Calculated properties

At the DFT (r2SCAN) level, Rb2PbF6 [P-3m1] shows an E_f of -2.64 eV/atom.

At the r2SCAN+rVV10 level, triclinic CsOH·4H₂O [P1, No. 1] shows an E_f of -1.18 eV/atom.

At the r2SCAN+rVV10 level, tetragonal LaNa₅Se₄ [I4̄2d, No. 122] shows an E_f of -1.38 eV/atom.

At the DFT (r2SCAN) level, hexagonal AlAuLa [P6̄2m, No. 189] shows an E_f of -0.79 eV/atom.

According to r2SCAN+U, K2Mn2Fe8TiO17 [R-3m] has an E_f of -1.95 eV/atom.

According to DFT (r2SCAN), BaMnRuH6 [Cc] has an E_f of -0.40 eV/atom.

At the r2SCAN+rVV10 level, monoclinic CdBiAgO₄ [P2/m, No. 10] shows an E_f of -0.82 eV/atom.

At the r2SCAN+U level, monoclinic WCrMnO₆ [Pc, No. 7] shows an E_f of -2.19 eV/atom.

According to DFT (r2SCAN), tetragonal AgMnLi₂P₂ [P4̄m2, No. 115] has an E_f of -0.51 eV/atom.

According to DFT (r2SCAN), orthorhombic RhCoGe [Cmcm, No. 63] has an E_f of -0.26 eV/atom.

At the r2SCAN+rVV10 level, monoclinic IrTe₂I [P2₁/c, No. 14] shows an E_f of -0.33 eV/atom.

At the HSEsol level, double perovskite CuCs₂SbBr₆ shows an E_f of -1.17 eV/atom.